La2Sc4InGaN8 [#65]
functional: SevenNet-0 (machine-learned potential)
bulk modulus: 184 GPa

SrBaF4 [#123]
functional: PET-MAD-S 1.6 (machine-learned potential)
bulk modulus: 66 GPa

B2 YAu [Pm-3m]
functional: DFT (PBE)
bulk modulus: 85 GPa

CuTa [#221]
functional: PET-OMat-S (machine-learned potential)
bulk modulus: 185 GPa

Pb3GeSn2 [#44]
functional: SevenNet-0 (machine-learned potential)
remark: doubtful: it relaxed to a cell whose proportions differ from the given one's by over 8%
bulk modulus: 31 GPa

B2 CdLa
functional: DFT (r2SCAN)
bulk modulus: 46 GPa

In2ScAlN4 [#6]
functional: PET-OMat-S (machine-learned potential)
bulk modulus: 138 GPa

rock-salt boron monophosphide
functional: SevenNet-l3i5 (machine-learned potential)
bulk modulus: 89 GPa
measured: BP (F-43m): bulk modulus = 173 GPa

Al3PAsSb [#44], in the unit cell of Ga3PAsSb
functional: DFT (PBEsol)
bulk modulus: 74 GPa

RhPtO4 [#65]
functional: SevenNet-0 (machine-learned potential)
bulk modulus: 229 GPa

InSbSe2Te [R3m]
functional: PBE+D3(BJ)
bulk modulus: 38 GPa

CsSr2AsI2 [#187]
functional: DFT (PBEsol)
bulk modulus: 23 GPa

Zn2STe [#156]
functional: DFT (PBEsol)
bulk modulus: 60 GPa

zirconium orthogermanate [#119]
functional: PET-OMAD-S (machine-learned potential)
bulk modulus: 178 GPa
measured: ZrGeO4 (I41/a): bulk modulus = 238 GPa

LiAg2Sn [Fm-3m], on the lattice of LiPd2Sn
functional: DFT (PBEsol)
bulk modulus: 148 GPa

WTaRh3Al7 [#149]
functional: PET-OMAD-S (machine-learned potential)
bulk modulus: 159 GPa